According to r2SCAN+rVV10, an F atom (bonded to Ta; accepting an H bond from O; one of 5 alike) of intact adsorbed TaF5 on hydroxylated α-Al2O3(0001), with 15.3 bridging OH per nm² (coverage 0.73 per nm²) (remark: a bond of the surface opens) has a fluorine–tantalum bond length of 1.89 angstrom, an accepted H-bond length (H···acceptor, O donor) of 1.88 angstrom and a height along the surface normal, measured from the adsorbate-free slab's topmost heavy atom of 2.5 angstrom.